## Be2Zn2Te3S (space group Pm, No. 6)
r2SCAN results
D_calc: 5.061 g/cc
mean nearest-neighbor separation: 2.362 angstrom
unit cell dimension a: 5.634 angstrom
b lattice parameter: 4.023 angstrom
unit-cell edge length c: 8.159 angstrom
∠(a, c) of the conventional cell: 90.48 degrees

## bismuth oxyselenide (space group I4/mmm, No. 139), (100) biaxial strain, ε = +3%
WC results
remark: without LO-TO splitting
highest phonon wavenumber at q = 0 (without LO–TO splitting): 421 cm⁻¹

## La2Ag3NiAl2 (space group P3m1), on the lattice of La2Pd3NiAl2
PBEsol results
density of states within about 0.2 eV of the Fermi energy: 0.781 states/eV per atom

## Y2WMo (space group P4mm)
LDA results
density of states within about 0.2 eV of the Fermi energy: 0.918 states/eV per atom
average vF: 3.491 10⁵ m/s

## In3AlAs2Sb2 (space group Pmm2)
PET-OMat-S+D3(BJ) (machine-learned potential) results
remark: without LO-TO splitting
highest phonon wavenumber at q = 0 (without LO–TO splitting): 321 cm⁻¹

## In4GaN5 (space group I-4, No. 82)
PBEsol results
volume: 14.6 A^3/atom

## SrMg2TeO6 (space group R-3, No. 148)
HSE06 results
compression modulus: 133 GPa

## MgHgGe2As4 (space group I-4, No. 82), uniaxially strained by +2.4% along [001]
HSE06 results
calculated smallest direct gap: 0.651 eV
E(ε) − E(0): 2.295 meV/atom
uniaxial stress (tension positive): 1.258 GPa